B2GP-PLYP-D3(BJ)//ωB97X-D3(BJ) predicts that dissociative electron ionisation of an isolated Pt(CO)₂ molecule into Pt(CO)⁺, neutral CO and 2 outgoing electrons (remark: not checked against measurements) has a thermochemical threshold energy at 0 K of 11.49 eV.